Simulation summary

harmonic transition-state theory on rev-vdW-DF2 run on reaction ring-C6* → chain-C6* on Si-terminated tetragonal MoSi2(112), chain-C6: a chain of bare carbon atoms, ring-C6: a ring of bare carbon atoms (remark: this method missed its lab check on barriers; a pose that displaces a surface atom is lower; the surface itself rearranges) finished: log10 of the forward rate constant in s⁻¹ (200 °C) = 3.3, log10 of the forward rate constant in s⁻¹ (300 °C) = 5.1, log10 of the forward rate constant in s⁻¹ (400 °C) = 6.3
ωB97M-V//ωB97X-D3(BJ) run on the gas-phase ion-pair formation e⁻ + Ta(vinyl)F4 → Ta(vinyl)F3⁺ + F⁻ + e⁻ (remark: not checked against measurements) finished: thermochemical threshold energy at 0 K = 9.65 eV
ωB97X-D3(BJ) run on gaseous SiMe3(CF3)⁺, doublet, cation of: trimethyl(trifluoromethyl)silane finished: shortest Si-C distance (center to ligand) = 1.833 Å, longest Si-C distance (center to ligand) = 2.471 Å, smallest C-Si-C angle = 96 degrees, largest C-Si-C angle = 119 degrees
PBEsol ΔSCF on r2SCAN+rVV10 geometries run on adsorbate-free Cu(111), C atom (bonded to H and 2 C) of intact adsorbed acetylacetone (enol), adsorbed at an areal density of 1.14/nm² (remark: its lab check passed, but had no case like this) finished: core-level C 1s binding energy (from the Fermi level, calibrated to one measured line) = 284.34 eV
RPBE run on one adsorbed Ag atom at an A-type step (square, {100}-like step face) on Ag(111) (remark: the same calculation in r2SCAN+rVV10 missed its lab check on barriers) finished: hopping barrier on the upper terrace = 0.055 eV, hopping barrier along the step's foot = 0.213 eV, barrier for descending the step by a hop, from its upper edge = 0.304 eV, Ehrlich-Schwoebel barrier by a hop (descent saddle less terrace saddle) = 0.240 eV, barrier for descending the step by exchange, from its upper edge = 0.308 eV, Ehrlich-Schwoebel barrier by exchange (descent saddle less terrace saddle) = 0.244 eV
binary-encounter-Bethe (BEB) theory on Hartree-Fock orbitals with an ωB97M-V threshold run on gaseous B(NH2)2, name: diamidoboron (remark: not checked against measurements) finished: electron-impact ionization rate coefficient (Maxwellian electrons, kT = 2 eV) = 4.2e-16 m³/s, electron-impact ionization rate coefficient (Maxwellian electrons, kT = 3 eV) = 2.4e-15 m³/s, electron-impact ionization rate coefficient (Maxwellian electrons, kT = 5 eV) = 1.2e-14 m³/s, electron-impact ionization rate coefficient (Maxwellian electrons, kT = 10 eV) = 5.3e-14 m³/s
PBEsol on HSE06 geometries run on β-Si3N4, O_N–B_Si complex, charge -1, spin 1/2, on the N site with 3 Si at a mean 1.74 Å, about C1 symmetry, nucleus: Si with 4 N at 1.71 to 1.74 Å, 4.56 Å from the atom with the most spin (remark: this charge is never the stable one; the isotropic part lacks core polarization) finished: isotropic ²⁹Si hyperfine coupling a = -52.4 MHz, axial ²⁹Si hyperfine coupling b (A∥ = a + 2b) = -2.33 MHz
RPBE//rev-vdW-DF2 run on ligand detachment step Al(N(CH3)3)(a) → Al(a) + N(CH3)3(a) on the Ru(0001) slab (remark: this method puts whole depositions too far uphill) finished: reaction energy (each species adsorbed separately) = 0.93 eV
r2SCAN+rVV10//rev-vdW-DF2 run on TiBr2 (space group P-3m1) (remark: not checked against measurements; has imaginary modes; open d shells are described poorly without a U) finished: energy of formation (from solid Ti and Br₂ gas) = -1.49 eV/atom
harmonic transition-state theory on optB88-vdW//rev-vdW-DF2 run on SiH(CH3)2* dissociation to Si(CH3)2* + H* at the (110) surface of tungsten (remark: the same calculation in rev-vdW-DF2 missed its lab check on barriers) finished: log10 of the forward rate constant in s⁻¹ (200 °C) = 11.7, log10 of the forward rate constant in s⁻¹ (300 °C) = 12.0, log10 of the forward rate constant in s⁻¹ (400 °C) = 12.2, log10 of the backward rate constant in s⁻¹ (300 °C, per site at unit coverages) = 10.4
B2GP-PLYP-D3(BJ)//ωB97X-D3(BJ) run on unimolecular decomposition of C2F5CH=CH2 to CF3CFCHCH2 + F in the gas phase, parent molecule: 3,3,4,4,4-pentafluoro-1-butene (remark: not checked against measurements) finished: bond dissociation energy at 0 K = 4.35 eV
r2SCAN on r2SCAN+rVV10 geometries run on hydroxylated m-HfO2(-111) slab with 2.3 singly coordinated and 2.3 bridge-bonded OH groups per nm² of surface, C atom (bonded to 2 H, C and Zn, and to Hf of the surface) of intact adsorbed ZnEt2, adsorbed at an areal density of 0.76/nm² finished: Bader charge of C (ground state) = -0.44 e, Bader charge of C (with the core hole, counting its charge) = -1.18 e, adsorbate's gain of Bader electrons with the core hole (which overstates the charge transfer) = 0.22
r2SCAN-D4//ωB97X-D3(BJ) run on gas-phase dissociative electron attachment e⁻ + Hf(OMe)3(SMe) → Hf(OMe)3⁻ + SMe (remark: not checked against measurements) finished: thermochemical threshold energy at 0 K = 3.54 eV
r2SCAN+rVV10 run on H2O on amorphous SiO2 with 4.1 Si-CH3 groups/nm², not dissociated, surface concentration 0.69E14 cm-2 (remark: one small patch, and a learned potential made the glass) finished: deformation energy of the surface = 0.02 eV, deformation energy of the adsorbate = 0.01 eV, interaction energy of the deformed adsorbate and surface = -0.46 eV, nonlocal dispersion term of the adsorption energy = -0.14 eV, zero-point energy change on adsorption = 0.07 eV, highest harmonic wavenumber of the adsorbate = 3825 cm-1
ωB97M-V//ωB97X-D3(BJ) run on homogeneous gas reaction in which Ga(CH3)3 and Al(CH3)2Cl swap ligands to yield Ga(CH3)2Cl and Al(CH3)3 (remark: not checked against measurements) finished: reaction enthalpy at 298 K = 22.5 kJ/mol, Gibbs energy of reaction at 100 °C and 1 bar = 23.5 kJ/mol, Gibbs energy of reaction at 200 °C and 1 bar = 23.7 kJ/mol, Gibbs energy of reaction at 300 °C and 1 bar = 23.9 kJ/mol, Gibbs energy of reaction at 400 °C and 1 bar = 24.0 kJ/mol
HSE run on hexagonal GaN, V_Ga–As_N complex, most stable configuration of each charge state (remark: not checked against measurements) finished: transition level above valence band (-2/-3) = 3.08 eV, pressure coefficient of the transition level's height above the valence band (-2/-3) = 29 meV/GPa, pressure coefficient of the transition level's depth below the conduction band (-2/-3) = 9 meV/GPa